DFT results

With transition-state theory on r2SCAN+rVV10, we obtain for the reaction Cl* + Hf(NMe2)4 → NMe2* + HfCl(NMe2)3 (Hf(NMe2)4 = tetrakis(dimethylamido)hafnium) on chlorinated monoclinic HfO2(-111) surface with 2.3 terminal and 6.9 bridging Cl atoms per nm² (A = 1.31 nm², P = 10 Pa) (remark: not checked against measurements; includes the strain of a crowded layer) an Arrhenius activation energy for desorption of the gaseous product at 250 °C of 0.51 eV, a base-10 logarithm of the Arrhenius A factor for release of the gaseous product from the surface, in s⁻¹, at 250 °C of 17.9 and a log10(k_des/s⁻¹) of the gaseous product at 250 °C of 12.9.
Calculations on the reaction [C5H7O2]* + Ru(cymene)(chd) → [C5H7O2]Ru(cymene)* + chd (Ru(cymene)(chd) = (1,3-cyclohexadiene)(p-cymene)ruthenium) at a full inhibitor layer of acetylacetone (enol) (bound by Hacac → C5H7O2* + ½ H2; 3.4 per nm²), less one molecule per cell, on TiN (100), bare (1.78 nm² supercell) with rev-vdW-DF2//r2SCAN+rVV10 (remark: not checked against measurements; a spectator ligand has slipped on or left its metal) yield a net reaction energy with reactants and products at infinite separation of 2.38 eV.
With transition-state theory on HSE06-D3(BJ)//r2SCAN+rVV10, we obtain for the reaction O-H* + MoCl5 → O-MoCl4* + HCl at a full inhibitor layer of benzoic acid (bound by PhCOOH + OH* → C7H5O2* + H2O; 3.4 per nm²), less one molecule per cell, on amorphous SiO2 with 4.1×10¹⁴ OH/cm² (A = 1.45 nm², P = 10 Pa) (remark: not checked against measurements; one patch of a glass that a learned potential made; the slab has a lower form; with estimated vibrations) an Arrhenius Ea of the reaction from the adsorbed state at 400 °C of 1.79 eV, a log10 of the first-order rate constant for reaction of the adsorbed species, in s⁻¹, at 400 °C of -0.2, a log10 of the reverse rate constant in s⁻¹ at 400 °C of 7.6 and a log10 of the reactive uptake coefficient at 400 °C of -8.2.